First-principles data

- antipolar Pbca HfO2 co-doped with 12.5% La and 6.25% Ce on the cation sublattice and charge-compensated by 3.12% vacancies on the O sublattice, fully relaxed, single Hf26La4Ce2O62 SQS: r2SCAN+rVV10 (remark: not checked against measurements) theoretical band gap (counting any defect levels) 2.24 eV
- YAG (Y3Al5O12) (space group Ia-3d), Hf on Y's site: r2SCAN QTAIM charge of the Hf atom with the defect in the +1 charge state 2.76 e